{"compound": "MgH2", "space_group": "Imma", "system": "started as Imma", "method": "GGA-PBE", "energy relative to the rutile phase [meV/atom]": 110.0}